Simulation summary

With r2SCAN, we obtain for the neutral $\mathrm{Vac_{Si}}$ defect in GeSi$_2$Ti$_2$V in Cmmm (36-atom cell) a density of states within about 0.4 eV of the Fermi level of 0.643 states/eV per atom.